Simulation summary

- PdAu₄Ag₄ intermetallic (I4/mmm), (100)-oriented surface, 8.6 Å thick: r2SCAN+SOC (remark: doubtful: it includes the strain energy of another functional's geometry) surface energy 1.24 J/m2
- Ti₃InAl₂ intermetallic (P4/mmm), vanadium atom occupying a titanium lattice site (next to 8 Al and 4 Ti), site fraction 1/12: PBEsol+DMFT max. long-lived d moment (PM state) 0.534 Bohr magnetons, largest instantaneous d-electron local moment 1.979 Bohr magnetons
- YTaN₂O (100) surface (Pnma), 11.4 Å thick: HISS+SOC CBM depth below vacuum 2.93 eV
- GdCrO4 (I41/amd), (110) surface, 5.1 Å film: HSE net magnetization 1.33 μ_B/atom
- molybdenum manganese gallium carbide Mo₃MnGa₂C₂ (P3m1): r²SCAN lattice parameter a 3.024 Å, length of lattice vector c 12.93 Å, density 8.211 g cm⁻³, average nearest-neighbor distance 2.235 Å, shortest interatomic distance 2.015 Å
- PbSnSSe (010) surface (Cm), 18.8 Å thick: vdW-DF2 CBM depth below vacuum 4.05 eV
- CuNi₅Ag₆Al₄ intermetallic (Fmm2): HSE formation energy from the elements -0.06 eV per atom
- Sc₆TeSe (Amm2): SevenNet-l3i5 (machine-learned potential) volume 23.0 Å³ per atom